Computed values

r2SCAN+rVV10 run on a single Ni adatom on 4H-SiC(0001), with one H on each top Si atom finished: adatom–H bond length (shortest) at the most stable site = 1.66 angstrom, elevation above the unadsorbed surface's outermost atom at the energetically lowest site = -0.18 angstrom, Bader charge at the preferred adsorption site = -0.02 e, absolute Hirshfeld spin moment of the adatom at its most stable site = 0.00 μ_B
r2SCAN+rVV10 run on single Mn adatom on the diamond(111)–H surface at full termination, one H per top C site finished: shortest interatomic distance to H at the top of the lowest hopping barrier = 2.89 angstrom, adatom z coordinate at the saddle point of the easiest hop, with the clean surface's topmost atom at z = 0 = 2.72 angstrom, Bader charge at the saddle point of the lowest-barrier hop = 0.04 e, absolute value of the Hirshfeld-projected spin moment on the adatom, easiest-hop TS = 5.02 μ_B